First-principles data

amorphous InGaZnO4, O atom (bonded to 2 In, 1 Ga and 1 Zn; 2.70 Å from the defect) at an O vacancy holding two H (charge 0; as two H on metals; the missing O was bonded to 1 In, 1 Ga and 1 Zn; nearest metals Ga at 1.8 Å, Zn at 2.2 Å, In at 2.3 Å, Zn at 2.8 Å and Ga at 3.6 Å) by HSE06 on r2SCAN geometries (remark: such values missed their lab check; a learned potential made the glass; includes a lasting rearrangement of the glass) -> ¹⁷O QCC (C_Q) -3.51 MHz